Computed values

a-TiO$_2$ (4.1 OH/nm²), reaction O-H* + Ru(EtCp)2 → O-Ru(EtCp)* + EtCpH (Ru(EtCp)2 = bis(ethylcyclopentadienyl)ruthenium) at a full inhibitor layer of aniline (bound by aniline + OH* → C6H6N* + H2O; 2.7 per nm²), cell footprint 1.46 nm², gas pressure set to 10 Pa | transition-state theory on r²SCAN+rVV10 (remark: not checked against measurements; one patch of a glass that a learned potential made; with estimated vibrations) | common logarithm of the net per-site reaction rate in s⁻¹ at 150 °C, competition from other reactions ignored -20.2 | common logarithm of the net per-site reaction rate in s⁻¹ at 250 °C, competition from other reactions ignored -16.6 | common logarithm of the net per-site reaction rate in s⁻¹ at 350 °C, competition from other reactions ignored -14.2
a-SiO$_2$ with 4.1 OH/nm², reaction O-H* + (O)2AlCl* → (O)3Al* + HCl (later ligand exchange; following O-H* + AlCl3 → O-AlCl2* + HCl and then O-H* + O-AlCl2* → (O)2AlCl* + HCl; the grafted Al is bonded to two O and one OH of the surface), 1.45 nm² surface cell | ωB97M-V//r²SCAN+rVV10 with a CCSD(T) cluster correction (remark: not checked against measurements; one patch of a glass that a learned potential made) | overall reaction energy, products separated 1.43 eV | energy change of reaction up to the adsorbed products 1.02 eV | desorption energy of the gaseous product 0.40 eV
aqueous cleavage of the Si-O bond of Si(CH3)3-OSi(OH)3 (a cluster model of a silylated oxide or low-k film) by water (helped by acetic acid), 1 M etchant, +3 explicit H2O, direct reaction, no adduct formed | PBE0-D3(BJ)/SMD//B3LYP-D4 (remark: this method missed its lab check; the change with temperature is unreliable) | base-10 logarithm of the per-bond Eyring rate in s⁻¹ at 80 °C and an etchant concentration of 1 mol L⁻¹ -2.1
corundum (Al$_2$O$_3$), interstitial Ru ($\mathrm{Ru_{i}}$), M$_{tot}$ = 2 μ_B at q = 0, M$_{tot}$ = 1 μ_B at q = -1 | r2SCAN meta-GGA (remark: the spin is unsure; a lower electronic state was found; one charge is never the lowest (negative U); such energies were too low in their lab check) | vertical defect-to-conduction-band transition energy, initial charge -1 3.66 eV | E$_{em}$^vert (h⁺ capture, initial q = -1) 3.49 eV
clean Cu(111) single-crystal surface, ordered monolayer of the thiol C8H18S (R-SH → RS* + ½ H2, R = octyl) | r²SCAN+rVV10 on rev-vdW-DF2 geometries (remark: not checked against measurements; without the metal adatoms that real thiolates bind; a small difference, which magnifies errors) | incremental reaction energy per added molecule (3.64 → 4.55 nm⁻², negative if exothermic) -1.5 eV | incremental reaction energy per added molecule (4.55 → 5.21 nm⁻², negative if exothermic) -2.0 eV
aqueous conversion of [Sn(NO3)(H2O)3]⁺ (roughly square pyramidal, singlet, ligand bound by 2 O) to [Sn(NO3)(H2O)4]⁺ (square pyramidal, singlet, ligand bound by 1 O), balanced by liquid water; ligand, in any protonation state: nitrate | r²SCAN-D4/SMD//B3LYP-D4 with no outer waters (remark: not checked against measurements) | ΔG°(25 °C) 14.6 kJ mol⁻¹
zinc blende SiC, substitutional Sb impurity at the C site (SbC), q = +1, without phonon-carrier scattering | HSE06 (partly with r²SCAN force constants) + T-matrix and Boltzmann transport (remark: the same calculation in r2SCAN missed its lab check on dopants that give free carriers; the defect's scattering is probably a little low; may not be converged in the phonon mesh; rough, as it's largely extrapolated to long waves) | lattice thermal conductivity (LTC) with 1 × 10^21 defects/cm^3 at T = 300 K 57.5 W m⁻¹ K⁻¹
initially bare Si0.5Ge0.5(100), with buckled dimers (p(2×2)), after adsorbing 4.9 HCl per nm², removal of one surface atom as SiCl3(g), 1.23 nm² cell | HSE06//r²SCAN+rVV10 (remark: not checked against measurements; a rebuilt layer, which a real surface needn't reach; an upper bound; one random arrangement of the alloy) | ΔE$_{removal}$ at the most favorable site found, with any ligands drawn from the surface 2.57 eV
amorphous InZnO_x (In/Zn = 5/1), In atom (bonded to 6 O at 2.12 to 2.31 Å), quenched, defect-free, sample ID 2 | LAK on r²SCAN geometries (remark: such values missed their lab check, which had only other elements; a learned potential made the glass) | indium-115 quadrupolar coupling C_Q -94 MHz
GaN (0001) growth surface, 2×2, with N adatoms and H surface coverage, reaction H* + H* → H2(g) (recombinative desorption) at an adatom and the nearest rest atom (N-H and Ga-H), 1.05 nm² surface cell | transition-state theory on ωB97M-V//r²SCAN+rVV10 (remark: r2SCAN+rVV10 missed its lab check on barriers) | log₁₀ of the first-order rate constant for barrier crossing at 700 °C, in s⁻¹ -3.8 | log₁₀ of the first-order rate constant for barrier crossing at 900 °C, in s⁻¹ -0.8 | log₁₀ of the first-order rate constant for barrier crossing at 1100 °C, in s⁻¹ 1.3
LaIrSi$_3$ (I4mm), r²SCAN geometry | r²SCAN + Boltzmann transport with a constant mean free path (remark: this method missed its lab check; the bands' parts of the mean Hall coefficient nearly cancel, so unequal scattering could change even its sign) | apparent Hall density at T = 295 K based on the magnitude of the average R$_H$ 3.75 ×10²² cm⁻³ | Hall mobility at 295 K normalized to a 1 nm mean free path 0.868 cm² V⁻¹ s⁻¹
alpha-AlF$_3$ (01-12), 5-fold coordinated site, reaction Al(NH2)* + 2 F* → Al vacancy + AlF2(NH2)(g) at a top Al atom (originally bonded to 5 F), 1.92 nm² surface cell | r²SCAN+rVV10 (remark: not checked against measurements) | desorption energy of the etching product 6.06 eV
AlN(10-10), with one F on each top Al and one H on each top N, etch step *NH + HBr(g) → Br (on 1 Al) + *NH-H (HBr splitting its H-Br bond), 0.93 nm² cell | transition-state theory on RPBE//r²SCAN+rVV10 (remark: not checked against measurements) | log₁₀[r(1 Torr, 25 °C)/s⁻¹] for reaction from the gas phase (r per free site) -41.7 | log₁₀[r(1 Torr, 250 °C)/s⁻¹] for reaction from the gas phase (r per free site) -22.9 | log₁₀[r(1 Torr, 600 °C)/s⁻¹] for reaction from the gas phase (r per free site) -12.8
reaction Ni(iPr-dad)2(g) + 4 SiH2I2(g) → NiSi2(s) + iPr-dad(g) + 2 SiI4(g) + CH3CHCH2(g) + CH2CCH2(g) + 2 HCN(g) + 6 H2(g), iPr-dad: 1,4-diisopropyl-1,4-diazabutadiene | ωB97M-V with measured sublimation enthalpies and rev-vdW-DF2's formation energy of the solid (remark: this method missed its lab check) | ΔH_298K for the reaction 3.73 eV
third transition state in the aqueous cleavage of the Si-Si bond of SiH(OSiH3)2-SiH3 (a cluster model of silicon's native oxide) by HF, 3 further explicit waters, etchant at 1 mol/L, associative path; at this point: 2 H transfers | B3LYP-D4/C-PCM | Si–Si_LG distance (LG: leaving group) 4.071 angstrom | imaginary frequency (absolute value) 263 cm^-1
a-Ta$_2$O$_5$ (4.7 OH/nm²), reaction O-H* + Hf(MeCp)2Me2 → O-Hf(MeCp)2Me* + CH4 (Hf(MeCp)2Me2 = dimethylbis(methylcyclopentadienyl)hafnium), cell footprint 1.27 nm², gas pressure set to 10 Pa | transition-state theory on HSE06-D3(BJ)//r²SCAN+rVV10 (remark: not checked against measurements; one patch of a glass that a learned potential made; the slab has a lower form) | k$_B$ T² d ln k$_{des}$/dT for the gaseous product at 250 °C 0.17 eV | log10(k$_{des}$/s⁻¹) of the gaseous product at 250 °C 11.6
gas-phase dissociation BMe(NH3) → B(NH3) + CH3 | ωB97M-V//ωB97X-D3(BJ) (remark: not checked against measurements) | dissociation energy at 0 K 3.82 eV
Si(110), with one H on each top Si atom, reaction Si-H* + MoO2Cl2 → Si-MoO2Cl* + HCl (ligand exchange on a hydrogen-ended surface), 1.25 nm² surface cell | transition-state theory on HSE06-D3(BJ)//r²SCAN+rVV10 (remark: not checked against measurements) | log10 of the gas-surface reaction rate in s⁻¹ per free site at a reactant gas pressure of 1 Torr and 100 °C -15.3 | log10 of the gas-surface reaction rate in s⁻¹ per free site at a reactant gas pressure of 1 Torr and 200 °C -11.9 | log10 of the gas-surface reaction rate in s⁻¹ per free site at a reactant gas pressure of 1 Torr and 300 °C -9.6 | log10 of the gas-surface reaction rate in s⁻¹ per free site at a reactant gas pressure of 1 Torr and 400 °C -7.9 | log10 k (s⁻¹) for barrier crossing from the adsorbed state, 100 °C -9.6 | log10 k (s⁻¹) for barrier crossing from the adsorbed state, 200 °C -4.9
o-ZrO$_2$ (Pca2₁, polar) with 4.69% of O sites vacant and uncompensated, no external stress, supercell composition Zr$_{32}$O$_{61}$ | r²SCAN+rVV10 (remark: not checked against measurements) | Hill average of the bulk modulus, K$_H$ 196 GPa | G$_H$ 104 GPa
amorphous SiOₓ with x = 1.5 (modelled as Si44O66), reaction Si-Si + NH3 → Si-NH2 + H-Si of one molecule with one Si-Si bond, at one 2.33 Å bond picked as typical, with the attacked Si bonded to 3 O and 1 Si, and the leaving Si to 1 O and 3 Si at angles of 104°, 108° and 114° to the bond, before the molecule comes | r²SCAN+rVV10 (remark: the glass is a bond-switching model) | Bader atomic charge Q of the attacked silicon centre 2.25 e | partial charge (Bader) on the leaving Si 1.04 e
amorphous InGaO_x (In/Ga = 2/1), In atom (bonded to 4 O and 1 H; to 6 O without the defect; 2.01 Å from the defect) at an O vacancy holding one H (charge +1; as H on metal; the missing O was bonded to 1 In and 2 Ga; nearest metals Ga at 2.1 Å, Ga at 2.5 Å, In at 3.1 Å, Ga at 3.2 Å and Ga at 3.6 Å) | HSE06 on r²SCAN geometries (remark: such values missed their lab check, which had only other elements; a learned potential made the glass; the sign means little, as η is near 1) | indium-115 quadrupolar coupling C_Q 284 MHz
O vacancy near the interface of orthorhombic Hf$_{0.5}$Zr$_{0.5}$O$_2$(100) on amorphous SiO$_2$, 5.7 Å from interface 1 in a-SiO$_2$, coordinated by 2 Si | HISS (remark: one site in one model; includes a wider rearrangement of the stack; not converged with the cell's size; the same calculation in HSE06 missed its lab check) | (+2/0) charge transition level above the VBM of orthorhombic Hf$_{0.5}$Zr$_{0.5}$O$_2$ 3.80 eV
TiAl (P4/mmm), intrinsic superlattice stacking fault (S-ISF) on (111), displacement vector 1/6[11-2] | RPBE on r²SCAN geometries (remark: the same calculation in r2SCAN missed its lab check) | planar fault energy 171 mJ/m²
gas-phase dissociative electron attachment e⁻ + pyrrole → C4H4N⁻ (SMILES C1=C[N]C=C1) + H | ωB97M-V//ωB97X-D3(BJ) (remark: not checked against measurements) | thermodynamic threshold energy at 0 K 1.94 eV
dissociation of adsorbed CH$_2$CHCCH into adsorbed CHCHCCH and an adsorbed H atom on Si-terminated IrSi(011) (axes b < a < c) | rev-vdW-DF2 | breaking C-H bond distance at the TS 1.35 angstrom | imaginary frequency of the transition state (magnitude, rigid slab) 789 cm^-1 | transition-state net Bader charge of the adsorbate -1.46 e | ZPVE correction to the forward barrier height -0.15 eV
amorphous In-Ga-Zn oxide (In:Ga:Zn = 2:3:1), Ga atom (bonded to 5 O; 2.96 Å from the defect) at interstitial H (charge -1; as a hydroxyl; nearest metals Ga at 2.5 Å, In at 2.5 Å, Ga at 2.6 Å, Ga at 3.0 Å and Ga at 3.0 Å) | HSE06 on r²SCAN geometries (remark: such values missed their lab check; a learned potential made the glass; it may ionize in a larger cell; metals trap two of the electrons, and in HSE06 such forms are almost never as stable as charge +1) | ⁷¹Ga quadrupole coupling constant (C_Q) 9.6 MHz
reaction H$_2$O$_2$ + Ge(OH)$_3$(GeH$_3$) → H$_2$O + Ge(OH)$_3$(OGeH$_3$) in aqueous solution, purely implicit solvation in pure water, undissociated molecules at 1 M | DLPNO-CCSD(T)/CBS//B3LYP-D4 plus ωB97M-V/SMD solvation (remark: checked against only a few measurements) | ΔG at 25 °C -372.7 kJ mol⁻¹
gas-phase reaction Al(N(CH3)2)2Cl → AlH(N(CH3)2)Cl + CH3NCH2 | r²SCAN-D4//PBE0-D3(BJ) (remark: the same calculation in ωB97M-V missed its lab check on main-group barriers; the saddle lies below the separated products) | activation enthalpy of an individual reaction step at 298 K 159.5 kJ mol⁻¹
CsCl-type NiAl(110) / CsCl-type IrAl(110) junction, listed bottom to top, strain ≤ 2.3%, close-packed rows parallel | PBEsol with spin–orbit coupling + Landauer transport (remark: the same calculation in r2SCAN missed its lab check on sharp joins of pure metals; an idealized interface) | area-specific resistance 4.61 fΩ m² | average electron reflection probability R from the lower NiAl side 85.0 % | R̄ for electrons incident from the upper IrAl 54.3 % | area-normalised Landauer conductance, G/A 0.1511 ×10¹⁵ S/m²
Ta (Im-3m), diffusion of interstitial Co | r2SCAN meta-GGA | Bader charge of Co in the lowest-energy configuration -1.32 e | magnetic moment of Co in the lowest-energy state 0.0 μ_B | ΔV$_{rel}$ (ground state) 16.3 Å^3 | minimum Co-Ta distance in the ground state 2.19 angstrom
gas-phase dissociative electron attachment e⁻ + Sn(nBu)Cl3 → SnCl3 + nBu⁻ | PBE0-D3(BJ)//ωB97X-D3(BJ) (remark: not checked against measurements) | thermodynamic threshold energy at 0 K 2.90 eV
Hf$_{0.5}$Zr$_{0.5}$O$_2$ (polar orthorhombic Pca2₁) doped with La on 6.25% of the cation sublattice and charge-balanced by vacancies on 1.56% of O sites, uniform cation-plane-crossing switching path through Pbcm (oxygen crosses), (111) film, ε$_{biax}$ = -2%, one quasirandom Hf$_{15}$Zr$_{15}$La$_2$O$_{63}$ cell | GGA-PBEsol (remark: the same calculation in r2SCAN+rVV10 missed its lab check; real films switch at far lower fields) | intrinsic E$_c$ from the steepest slope of the path (forward) 14.9 MV/cm | backward intrinsic coercive field (maximum-slope estimate from the switching path) 15.1 MV/cm